Calculated properties

Crystal; Theory; Size of the barrier's strain [%]
Al4As3Sb on GaIn3As4 at +0% strain, anion first; PBEsol; 3.18